Simulation summary

Al2Se5 in I4/m was studied in PBEsol, where its εs equals 19.7.